Simulation summary

rhombohedral Na5H4F [R-3m] ((0001)-plane biaxial strain: +1%) was studied in DFT-PBEsol, where its reciprocal of the direction-averaged inverse hole effective mass equals 2.153 m_0, its energy relative to the unstrained structure equals 0.397 meV atom⁻¹ and its average in-plane stress (tensile positive) equals 0.635 GPa.

Within MACE-MPA-0 (machine-learned potential), FePd3B4 [Pmm2] is found to have an average volume per atom of 10 A^3/atom.

Within DFT (LDA), orthorhombic zirconium triselenide [Cmcm] (P = 3 GPa) is found to have a DOS within ~0.2 eV of E_F of 0.103 states/eV per atom.

Within mBEEF, rhombohedral Ga4AlN2As3 [R3m] (remark: doubtful: it includes the strain energy of another functional's geometry) is found to have a formation energy per atom of -0.3 eV per atom.